Calculated properties

Q: What does r2SCAN with HSE06 band edges + a hydrogenic model with r2SCAN's band mass give for Cd on Ga's site in Ga7AlAs8 [F-43m] (an ordered alloy, on the 24g site with 4 As neighbours at a mean 2.46 Å, in the growth that favours it most, with chemical potentials relative to the elements of -0.23 eV for Cd and -0.8 eV for Ga) (remark: not checked against measurements)?
A: The formation energy with Fermi level at valence band top (charge 0) is 1.01 eV.

Task: estimate the r2SCAN+rVV10 with HSE06 band edges result for a Ti interstitial (Tiᵢ) in cristobalite-like GeSe₂ [I4̄2d, tetragonal] (under the most favourable growth conditions for the dopant, Δμ_Ti = -3.09 eV relative to the elemental phase) (remark: a lower state may be missing; not checked against measurements).
Answer: formation energy with Fermi level at valence band top (charge +2) 0.40 eV, formation energy with Fermi level at valence band top (charge +1) 1.57 eV, formation energy with Fermi level at valence band top (charge 0) 2.82 eV, formation energy with Fermi level at valence band top (charge -1) 4.39 eV, formation energy with Fermi level at valence band top (charge -2) 6.30 eV and formation energy with Fermi level at valence band top (charge -3) 8.45 eV

Q: What does r2SCAN with HSE06 band edges give for a Li atom occupying a Ba lattice site (LiBa) in rhombohedral TiBaO₃ (growth conditions chosen to minimise the dopant's formation energy, chemical potentials of -3 eV (Li) and -5.79 eV (Ba) referenced to the elements) (remark: not checked against measurements)?
A: The formation energy with Fermi level at valence band top (charge +3) is 0.52 eV, the formation energy with Fermi level at valence band top (charge +2) is 0.99 eV, the formation energy with Fermi level at valence band top (charge +1) is 1.77 eV, the formation energy with Fermi level at valence band top (charge -1) is 3.22 eV and the formation energy with Fermi level in mid gap is 1.24 eV.

Task: estimate the r2SCAN with HSE06 band edges result for As on O's site in rhombohedral YOF [R-3m] (in the growth that favours it most, with chemical potentials relative to the elements of 0 eV for As and -4.19 eV for O) (remark: an unsure finite-size correction; not checked against measurements).
Answer: formation energy with Fermi level at valence band top (charge +7) -10.82 eV, formation energy with Fermi level at valence band top (charge +6) -9.15 eV, formation energy with Fermi level at valence band top (charge +5) -8.92 eV and formation energy with Fermi level at valence band top (charge +4) -6.00 eV

Task: estimate the HSE06 result for a Ru atom occupying a La lattice site (RuLa) in rhombohedral AlLaO₃ [R3̄c, rhombohedral] (chemical potentials referenced to the elemental phases) (remark: a hybrid suits this metal reservoir poorly; not checked against measurements).
Answer: formation energy with Fermi level at valence band top (charge -2) 15.96 eV and formation energy with Fermi level at valence band top (charge -3) 21.10 eV

Q: What does r2SCAN with HSE06 band edges give for a Pt interstitial (Ptᵢ) in Al₂MgO₄ spinel (under the most favourable growth conditions for the dopant, Δμ_Pt = 0 eV relative to the elemental phase) (remark: a lower state may be missing; an unsure finite-size correction; not checked against measurements)?
A: The formation energy with Fermi level at valence band top (charge +5) is -2.13 eV and the formation energy with Fermi level at valence band top (charge +3) is -0.47 eV.

Q: What does r2SCAN+rVV10 with HSE06 band edges give for a Hf atom occupying a Mg lattice site (HfMg) in ZnMgSe₂ [P4̄m2, tetragonal] (atomically ordered alloy, growth limit most favourable to defect formation, hafnium and magnesium chemical potentials of -1.33 and -1.3 eV, respectively, measured from the elements) (remark: not checked against measurements)?
A: The formation energy with Fermi level at valence band top (charge +2) is -1.84 eV, the formation energy with Fermi level at valence band top (charge +1) is 0.15 eV, the formation energy with Fermi level at valence band top (charge 0) is 2.79 eV, the formation energy with Fermi level at valence band top (charge -1) is 5.87 eV, the formation energy with Fermi level at valence band top (charge -2) is 9.13 eV and the formation energy with Fermi level in mid gap is 1.10 eV.

Q: What does r2SCAN+rVV10 with HSE06 band edges give for interstitial O in rhombohedral Bi2Te3 [R-3m] (in the growth that favours it most, with chemical potentials relative to the elements of -1.87 eV for O) (remark: a lower state may be missing; not checked against measurements)?
A: The formation energy with Fermi level at valence band top (charge 0) is 1.37 eV, the formation energy with Fermi level at valence band top (charge -1) is 2.35 eV, the formation energy with Fermi level at valence band top (charge -2) is 2.37 eV and the formation energy with Fermi level in mid gap is 1.37 eV.

Q: What does r2SCAN+rVV10 with HSE06 band edges give for Sn on Sb's site in Al4Sb3As [P-43m] (an ordered alloy, in the growth that favours it most, with chemical potentials relative to the elements of 0 eV for Sn and -0.48 eV for Sb) (remark: not converged with the cell's size; not checked against measurements)?
A: The formation energy with Fermi level at valence band top (charge 0) is 1.03 eV.

Q: What does r2SCAN with HSE06 band edges give for a Hf atom occupying an Al lattice site (HfAl) in AlGa₃P₄ [P4̄3m, cubic] (atomically ordered alloy, growth limit most favourable to defect formation, hafnium and aluminum chemical potentials of -2.71 and -1.33 eV, respectively, measured from the elements) (remark: not checked against measurements)?
A: The formation energy with Fermi level at valence band top (charge +1) is 1.25 eV, the formation energy with Fermi level at valence band top (charge 0) is 2.92 eV, the formation energy with Fermi level at valence band top (charge -1) is 5.05 eV and the formation energy with Fermi level in mid gap is 2.39 eV.

Task: estimate the r2SCAN with HSE06 band edges result for a Cr interstitial (Crᵢ) in Zn₄SeS₃ [P4̄3m, cubic] (ordered phase of the alloy, optimal growth conditions for incorporation, Cr chemical potential -0.06 eV relative to its elemental reference) (remark: a lower state may be missing; not checked against measurements).
Answer: formation energy with Fermi level at valence band top (charge +2) -0.57 eV, formation energy with Fermi level at valence band top (charge +1) 0.42 eV, formation energy with Fermi level at valence band top (charge 0) 3.33 eV, formation energy with Fermi level at valence band top (charge -1) 6.46 eV, formation energy with Fermi level at valence band top (charge -2) 10.24 eV and formation energy with Fermi level in mid gap 1.93 eV

Task: estimate the r2SCAN with HSE06 band edges result for a B atom occupying a Se lattice site (BSe) in Zn₇MgSe₈ [F4̄3m, cubic] (ordered alloy, 16e site, CN = 4 (Zn), mean bond 2.47 Å, B at -0.01 eV and Se at -1.7 eV relative to their elemental phases, under the growth that favours the defect most) (remark: an unsure finite-size correction; not checked against measurements).
Answer: formation energy with Fermi level at valence band top (charge -3) 10.18 eV

Task: estimate the HSE06 result for Ir on Mo's site in 2H-MoSe2 [P63/mmc] (with the pure elements as reservoirs) (remark: a hybrid suits this metal reservoir poorly; not checked against measurements).
Answer: formation energy with Fermi level at valence band top (charge +1) 2.60 eV

Q: What does r2SCAN with HSE06 band edges give for an Er atom occupying an Al lattice site (ErAl) in luzonite AlGa₃As₄ [P4̄3m, cubic] (atomically ordered alloy, growth limit most favourable to defect formation, erbium and aluminum chemical potentials of -2.62 and -0.34 eV, respectively, measured from the elements) (remark: the defect may not keep this charge in a larger cell; the guest's 4f shell is frozen; not checked against measurements)?
A: The formation energy with Fermi level at valence band top (charge +1) is 2.77 eV and the formation energy with Fermi level at valence band top (charge -1) is 4.54 eV.

Task: estimate the r2SCAN with HSE06 band edges result for a Ti atom occupying a C lattice site (TiC) in Si₂CN₄ [Aea2, orthorhombic] (Δμ_Ti = -3.99 eV, Δμ_C = 0 eV, relative to the elemental phases) (remark: the host itself is unstable; the chemical potentials are unsure; not converged with the cell's size; not checked against measurements).
Answer: formation energy with Fermi level at valence band top (charge +2) 2.15 eV, formation energy with Fermi level at valence band top (charge +1) 2.16 eV, formation energy with Fermi level at valence band top (charge 0) 3.82 eV, formation energy with Fermi level at valence band top (charge -1) 8.08 eV, formation energy with Fermi level at valence band top (charge -2) 12.48 eV and formation energy with Fermi level in mid gap 3.82 eV

Task: estimate the r2SCAN+rVV10 with HSE06 band edges result for a Mn atom occupying an Al lattice site (MnAl) in AlGaSb₂ [P4̄m2, tetragonal] (atomically ordered alloy, growth limit most favourable to defect formation, manganese and aluminum chemical potentials of -0.6 and -0.48 eV, respectively, measured from the elements) (remark: not checked against measurements).
Answer: formation energy with Fermi level at valence band top (charge 0) 1.22 eV, formation energy with Fermi level at valence band top (charge -1) 1.34 eV, formation energy with Fermi level at valence band top (charge -2) 3.19 eV and formation energy with Fermi level in mid gap 0.79 eV

Q: What does r2SCAN with HSE06 band edges give for a Cu atom occupying a Zr lattice site (CuZr) in zircon-type ZrSiO₄ (growth conditions chosen to minimise the dopant's formation energy, chemical potentials of -0.47 eV (Cu) and -9.29 eV (Zr) referenced to the elements) (remark: an unsure finite-size correction; not checked against measurements)?
A: The formation energy with Fermi level at valence band top (charge -3) is 13.05 eV.

Task: estimate the HSE06 result for interstitial Cl in InAl3P4 [P-43m] (an ordered alloy, with the pure elements as reservoirs) (remark: a lower state may be missing; the guest may have taken a host atom's site; not checked against measurements).
Answer: formation energy with Fermi level at valence band top (charge +3) 0.64 eV

Task: estimate the r2SCAN with HSE06 band edges result for a Ti interstitial (Tiᵢ) in zinc-blende ZnS (under the most favourable growth conditions for the dopant, Δμ_Ti = -1.35 eV relative to the elemental phase) (remark: a lower state may be missing; the guest may have taken a host atom's site; not checked against measurements).
Answer: formation energy with Fermi level at valence band top (charge 0) 4.61 eV

Task: estimate the r2SCAN with HSE06 band edges result for a Fe atom occupying a Zr lattice site (FeZr) in orthorhombic ZrPbO₃ (growth conditions chosen to minimise the dopant's formation energy, chemical potentials of -2.59 eV (Fe) and -9.04 eV (Zr) referenced to the elements) (remark: not checked against measurements).
Answer: formation energy with Fermi level at valence band top (charge +3) -0.52 eV, formation energy with Fermi level at valence band top (charge +1) 0.44 eV, formation energy with Fermi level at valence band top (charge 0) 1.12 eV, formation energy with Fermi level at valence band top (charge -1) 1.96 eV, formation energy with Fermi level at valence band top (charge -2) 4.75 eV and formation energy with Fermi level at valence band top (charge -3) 8.40 eV

Task: estimate the r2SCAN+rVV10 with HSE06 band edges + a polaron self-interaction correction result for a Li atom occupying a Mg lattice site (LiMg) in CdMg₃Te₄ [P4̄3m, cubic] (atomically ordered alloy, growth limit most favourable to defect formation, lithium and magnesium chemical potentials of -1.72 and -1.96 eV, respectively, measured from the elements) (remark: not checked against measurements).
Answer: formation energy with Fermi level at valence band top (charge 0) 1.08 eV

Q: What does HSE06 give for a Rh atom occupying a Sc lattice site (RhSc) in cubic Sc₂O₃ (site 8a, first shell 6 × O at 2.12 Å on average, μi = μi(elemental)) (remark: a hybrid suits this metal reservoir poorly; not checked against measurements)?
A: The formation energy with Fermi level at valence band top (charge -1) is 11.29 eV, the formation energy with Fermi level at valence band top (charge -2) is 15.70 eV and the formation energy with Fermi level at valence band top (charge -4) is 26.52 eV.

Q: What does r2SCAN with HSE06 band edges give for Sb on Mg's site in MgZnO2 [Pmc21] (an ordered alloy, in the growth that favours it most, with chemical potentials relative to the elements of 0 eV for Sb and -3.47 eV for Mg) (remark: the host itself is unstable; the chemical potentials are unsure; not checked against measurements)?
A: The formation energy with Fermi level at valence band top (charge +1) is -1.18 eV and the formation energy with Fermi level in mid gap is 0.75 eV.

Task: estimate the r2SCAN with HSE06 band edges + a hydrogenic model with r2SCAN's band mass result for a K interstitial (Kᵢ) in rutile GeO₂ [P4₂/mnm, tetragonal] (under the most favourable growth conditions for the dopant, Δμ_K = -2.24 eV relative to the elemental phase) (remark: a lower state may be missing; not checked against measurements).
Answer: formation energy with Fermi level at valence band top (charge 0) 10.48 eV

Task: estimate the r2SCAN+rVV10 with HSE06 band edges result for an Er atom occupying a Bi lattice site (ErBi) in rhombohedral Bi₂Se₃ (Δμ_Er = 0 eV, Δμ_Bi = 0 eV, relative to the elemental phases) (remark: the guest's 4f shell is frozen; not checked against measurements).
Answer: formation energy with Fermi level at valence band top (charge +2) -3.32 eV, formation energy with Fermi level at valence band top (charge 0) -4.09 eV and formation energy with Fermi level in mid gap -4.09 eV

Task: estimate the r2SCAN+rVV10 with HSE06 band edges result for a Ru interstitial (Ruᵢ) in BiSbTe₃ [P2/m, monoclinic] (ordered phase of the alloy, optimal growth conditions for incorporation, Ru chemical potential -0.92 eV relative to its elemental reference) (remark: an unsure finite-size correction; a lower state may be missing; not checked against measurements).
Answer: formation energy with Fermi level at valence band top (charge +2) 1.88 eV, formation energy with Fermi level at valence band top (charge +1) 2.19 eV, formation energy with Fermi level at valence band top (charge 0) 2.61 eV, formation energy with Fermi level at valence band top (charge -1) 3.17 eV, formation energy with Fermi level at valence band top (charge -2) 3.47 eV and formation energy with Fermi level in mid gap 2.48 eV

Q: What does HSE06 give for a Mo interstitial (Moᵢ) in tungstenite (WS₂) [P6₃/mmc, hexagonal] (chemical potentials referenced to the elemental phases) (remark: a lower state may be missing; a hybrid suits this metal reservoir poorly; not checked against measurements)?
A: The formation energy with Fermi level at valence band top (charge +2) is 3.19 eV, the formation energy with Fermi level at valence band top (charge 0) is 4.88 eV and the formation energy with Fermi level at valence band top (charge -1) is 6.26 eV.

Task: estimate the HSE06 result for an Al interstitial (Alᵢ) in alpha-Si₃N₄ [P31c, trigonal] (chemical potentials referenced to the elemental phases) (remark: a lower state may be missing; an unsure finite-size correction; not checked against measurements).
Answer: formation energy with Fermi level at valence band top (charge -5) 29.57 eV

Q: What does r2SCAN+rVV10 with HSE06 band edges give for a Rh atom occupying a Sb lattice site (RhSb) in orthorhombic Sb₂Se₃ (substituting at Wyckoff site 4c with 5 Se around it at a mean 2.84 Å, best-case growth environment for doping, Rh at -1.31 eV and Sb at -0.48 eV versus their elemental reservoirs) (remark: not checked against measurements)?
A: The formation energy with Fermi level at valence band top (charge +2) is 0.64 eV, the formation energy with Fermi level at valence band top (charge 0) is 1.16 eV, the formation energy with Fermi level at valence band top (charge -1) is 2.34 eV, the formation energy with Fermi level at valence band top (charge -2) is 3.63 eV, the formation energy with Fermi level at valence band top (charge -3) is 5.26 eV and the formation energy with Fermi level at valence band top (charge -4) is 5.79 eV.

Q: What does r2SCAN with HSE06 band edges give for an Au interstitial (Auᵢ) in Al₇GaN₈ [Cm, monoclinic] (ordered phase of the alloy, optimal growth conditions for incorporation, Au chemical potential -0.17 eV relative to its elemental reference) (remark: a lower state may be missing; not converged with the cell's size; not checked against measurements)?
A: The formation energy with Fermi level at valence band top (charge 0) is 10.14 eV, the formation energy with Fermi level at valence band top (charge -1) is 14.48 eV and the formation energy with Fermi level at valence band top (charge -2) is 20.24 eV.

Q: What does HSE06 give for a Mo interstitial (Moᵢ) in rutile TiO₂ [P4₂/mnm, tetragonal] (chemical potentials referenced to the elemental phases) (remark: a lower state may be missing; the guest may have taken a host atom's site; a hybrid suits this metal reservoir poorly; not checked against measurements)?
A: The formation energy with Fermi level at valence band top (charge +5) is -11.81 eV and the formation energy with Fermi level at valence band top (charge +4) is -9.23 eV.

Q: What does r2SCAN+rVV10 with HSE06 band edges give for a C interstitial (Cᵢ) in Bi₃SbTe₆ [R3̄m, rhombohedral] (ordered phase of the alloy, optimal growth conditions for incorporation, C chemical potential 0 eV relative to its elemental reference) (remark: a lower state may be missing; not checked against measurements)?
A: The formation energy with Fermi level at valence band top (charge -2) is 4.80 eV and the formation energy with Fermi level in mid gap is 4.10 eV.